DFT results

compound; space group; method; remark; result
platinum vanadium telluride PtVTe2; P2_1/c; r2SCAN+rVV10; -; "mean net atomic charge of Pt from Bader analysis -0.86 e; mean net atomic charge of V from Bader analysis 1.21 e; mean net atomic charge of Te from Bader analysis -0.17 e"
Y3Mg3CuAuAl; P-6; r²SCAN; metallic, and in good metals electrons carry most of the heat; "B/G 1.92; longitudinal sound velocity 4.67 km s⁻¹; S-wave velocity VS 2.59 km s⁻¹; mean acoustic wave velocity 2.88 km s⁻¹; Debye temperature (ΘD) 303 K; minimum lattice contribution to the thermal conductivity 0.68 W/m·K"
intermetallic Sr2Ag4In3Sn; P-4m2; r²SCAN; -; "mean net atomic charge of Sr from Bader analysis 1.43 e; mean net atomic charge of Ag from Bader analysis -0.65 e; mean net atomic charge of In from Bader analysis -0.02 e; mean net atomic charge of Sn from Bader analysis -0.19 e"
Zr5SiSb3; P6_3/mcm; r²SCAN; metallic, and in good metals electrons carry most of the heat; "Wiedemann–Franz estimate of κe at T = 300 K 13 W/m·K; B/G 1.64; longitudinal sound velocity 5.44 km s⁻¹; S-wave velocity VS 3.16 km s⁻¹; mean acoustic wave velocity 3.50 km s⁻¹; Debye temperature (ΘD) 378 K; minimum lattice contribution to the thermal conductivity 0.86 W/m·K"
La5Sn3C; P63/mcm; r²SCAN; -; DOS at the Fermi level 0.74 per eV per atom
intermetallic ScZrAuIn; P4mm; r²SCAN; metallic, and in good metals electrons carry most of the heat; "B/G 2.59; longitudinal sound velocity 4.13 km s⁻¹; S-wave velocity VS 2.09 km s⁻¹; mean acoustic wave velocity 2.34 km s⁻¹; Debye temperature (ΘD) 254 K; minimum lattice contribution to the thermal conductivity 0.61 W/m·K"
C2H7N4NaO2; Pnma; r2SCAN+rVV10; -; "band gap pressure coefficient -52.0 meV/GPa; calculated derivative of the band gap with respect to ln V 1.40 eV; calculated direct-gap volume deformation potential aV 1.38 eV; bulk modulus 26.9 GPa"
Mo5B2As; I4/mcm; r²SCAN; -; "lightness in the CIE L*a*b* color space 81; a* (CIELAB colour) 1; b* 8; chroma C* 8"